According to MS0, BrIMg₂Se (C2/m, monoclinic) (remark: doubtful: it includes the strain energy of another functional's geometry) has an energy of mixing from Mg2SeI2 and Mg2SeBr2 in the P-3m1 structure of -1.058 meV/atom.